crystal	space group	case	functional	remark	result
SrZnBiF	P4/nmm, #129	-	Hartree-Fock	-	volume 25.2 Å³/atom
Sc5TiRu8In2	P2/m, #10	-	r²SCAN	-	elastic Debye temperature 388.6 K
Zr2Ag2In3Sn	Fmmm	-	r²SCAN	-	formation energy -0.31 eV/atom
Pb3SnMgTe5	R3m, #160	-	AK13	-	calculated band gap 0.86 eV
MgLa2SnO6	R-3, #148	constrained to the MgLa2VO6 lattice	HSE	-	calculated band gap 6.34 eV
C34H20F4O2	P-1, #2	external pressure of 4.5 GPa	HISS	doubtful	hole mass (harmonic mean over directions) 1.256 m_e
La2AgAuGa4	Amm2, #38	-	WC	doubtful: it includes the strain energy of another functional's geometry	formation energy -0.61 eV/atom
fcc silver	-	-1.5% equibiaxial strain in (110)	r²SCAN	doubtful	energy relative to the unstrained cell 3.854 meV/atom